DFT results

When the (110) surface of RhNi3Si2 (Pmc21) (9.6 Å film) is calculated with r2SCAN, the ⟨dNN⟩ is 2.268 Å, the vertical distance between the film's topmost and bottommost nuclei is 8.570 Å and the min. internuclear distance is 2.203 Å.